First-principles data

[r2SCAN] monoclinic RhAg2F8(100) surface (C2/m), film thickness 9.6 Å: mean density of states in a window of roughly ±0.2 eV centred on E_F = 0.443 states/eV per atom, spin polarisation near the Fermi level = -59.55 %, maximum atom-resolved spin moment = 1.093 μ_B
[r²SCAN+rVV10] tetragonal La2Ir3NiP4 (P-4m2), neutral phosphorus on the nickel site, 40 atoms per supercell, pure elements as reference (remark: doubtful: it includes the strain energy of another functional's geometry): formation energy = 0.3 eV
[SOGGA] hexagonal Hf4ZnC2Sb (P-6m2), niobium-on-hafnium substitution (site 1 of 2), on 1 of 16 sublattice sites: mean density of states in a window of roughly ±0.4 eV centred on E_F = 0.472 states/eV per atom
[PBEsol] monoclinic Ca2LaTaO6 (C2/m): directionally averaged hole effective mass (harmonic mean) = 2.181 m_e, G_VRH = 52.29 GPa, Hill Young's modulus E_H = 139.3 GPa, Voigt-Reuss-Hill Poisson ratio ν_VRH = 0.333, isotropic aggregate V_P = 5.965 km/s